DFT results

| Compound | Case | Method | Remark | Result |
|---|---|---|---|---|
| clean Cu(111) surface | reaction CoCp(CO)2 → Co(CO)2* + C5H5* (CoCp(CO)2 = dicarbonyl(cyclopentadienyl)cobalt), in-plane cell area 0.88 nm² | RPBE//r2SCAN+rVV10 | not checked against measurements; its electronic state is in doubt; the path was followed in a higher electronic state | ΔE_rxn (separated reactants → adsorbed products) 1.11 eV |
| amorphous MoO3 with 4.1 OH per nm² (a model of molybdenum's native oxide), carrying the product of O-H* + Ru(dmpd)2 → O-Ru(dmpd)* + Hdmpd | reaction Ru(dmpd)* + H2 → RuH* + Hdmpd, 1.46 nm² cell | rev-vdW-DF2//r2SCAN+rVV10 | not checked against measurements; its electronic state is in doubt; one patch of a glass that a learned potential made; the precursor's own reaction is doubtful | net reaction energy with reactants and products at infinite separation 1.98 eV |
| distorted cubic TaN(100), bare | reaction Hf(OiPr)4 → C12H27HfO4* + H* (by C-H scission, with the H going to the surface's N; Hf(OiPr)4 = tetraisopropoxohafnium), in-plane cell area 1.54 nm² | optB88-vdW//r2SCAN+rVV10 | not checked against measurements; a structure isn't fully relaxed; its electronic state is in doubt; the ideal slab's distortion is peculiar to this cell | ΔE_rxn (separated reactants → adsorbed products) -3.58 eV |
| bare W(110) | reaction [C5H7O2]* + Hf(MeCp)2Me2 → Me* + [C5H7O2]Hf(MeCp)2Me* (Hf(MeCp)2Me2 = dimethylbis(methylcyclopentadienyl)hafnium) at a full inhibitor layer of acetylacetone (enol) (bound by Hacac → C5H7O2* + ½ H2; 2.7 per nm²), 1.48 nm² cell | rev-vdW-DF2//r2SCAN+rVV10 | not checked against measurements | ΔE_rxn (separated reactants → adsorbed products) 0.44 eV |
| α-cristobalite SiO₂(101) surface with 4.9 Cl atoms per nm² | reaction MoOCl4 → MoOCl3* + Cl* (opening one of the surface's Si-O bonds), in-plane cell area 1.63 nm² | optB88-vdW//r2SCAN+rVV10 | not checked against measurements | ΔE_rxn (separated reactants → adsorbed products) 1.37 eV |
| amorphous HfO₂ surface with an OH density of 6.7 nm⁻² | reaction O-H* + Hf(NMe2)4 → O-Hf(NMe2)3* + HNMe2 (Hf(NMe2)4 = tetrakis(dimethylamido)hafnium) at a full inhibitor layer of 1-hexyne (bound by BuCCH + OH* → C6H9* + H2O; 5.0 per nm²), less one molecule per cell,, in-plane cell area 1.19 nm² | r2SCAN+rVV10 | not checked against measurements; a surface atom is drawn up, over an unknown barrier; one patch of a glass that a learned potential made | ΔE_rxn (separated reactants → adsorbed products) -0.14 eV |
| bare TiN(100) | reaction MoO2Cl2 → MoO2Cl2* (between the inhibitors) at a full inhibitor layer of isopropanol (bound by iPrOH → C3H7O* + ½ H2; 5.0 per nm²), less one molecule per cell,, 1.78 nm² cell | rev-vdW-DF2//r2SCAN+rVV10 | not checked against measurements | ΔE_rxn (separated reactants → adsorbed products) -3.31 eV |
| ruthenium (0001) surface with an ordered (2×2) oxygen adlayer in hcp hollows at 1/4 monolayer coverage | reaction Ru(EtCp)2 → C14H17Ru* + H* (by C-H scission, with the H going to the surface's O; Ru(EtCp)2 = bis(ethylcyclopentadienyl)ruthenium) at a full inhibitor layer of (dimethylamino)trimethylsilane (bound by SiMe3(NMe2) → SiC3H9* + C2H6N*; 1.1 per nm²), in-plane cell area 1.76 nm² | rev-vdW-DF2//r2SCAN+rVV10 | not checked against measurements; the inhibitors move aside, over an unknown barrier | ΔE_rxn (separated reactants → adsorbed products) 0.98 eV |